First-principles data

Compound	Space group	Case	Method	Remark	Result
AlAs	F-43m, #216	(111) biaxial tension, equal in-plane strains, zero out-of-plane normal stress	r2SCAN	-	mean in-plane Cauchy stress at a biaxial strain of 12% 12.8 GPa; mean in-plane Cauchy stress at a biaxial strain of 14% 13.6 GPa; mean in-plane Cauchy stress at a biaxial strain of 16% 14.1 GPa; mean in-plane Cauchy stress at a biaxial strain of 18% 14.5 GPa; mean in-plane Cauchy stress at a biaxial strain of 20% 14.6 GPa; mean in-plane Cauchy stress at a biaxial strain of 22% 14.6 GPa
PtAl2	Fm-3m	fluorite-type structure, in biaxial tension in (100), equal strains in the plane, free along its normal	PBEsol	past the first instability in r2SCAN	mean in-plane Cauchy stress at a biaxial strain of 24% 23.7 GPa; mean in-plane Cauchy stress at a biaxial strain of 26% 23.7 GPa; mean in-plane Cauchy stress at a biaxial strain of 28% 23.6 GPa; mean in-plane Cauchy stress at a biaxial strain of 30% 23.3 GPa; mean in-plane Cauchy stress at a biaxial strain of 32% 22.8 GPa